Simulation summary

We ran r²SCAN on an O atom (bonded to 1 In, 1 Ga and 2 Zn; 3.59 Å from the defect) at interstitial H (charge -1; as a hydroxyl; nearest metals Zn at 2.5 Å, Ga at 2.6 Å, Zn at 2.6 Å, Ga at 2.8 Å and In at 2.8 Å) in amorphous InGaZnO4 (cooled at 270 K/ps) (remark: such values missed their lab check; a learned potential made the glass; it may ionize in a larger cell; metals trap two of the electrons, and in HSE06 such forms are almost never as stable as charge +1) and found that its ¹⁷O QCC (C_Q) is 3.83 MHz and its EFG asymmetry parameter η is 0.19.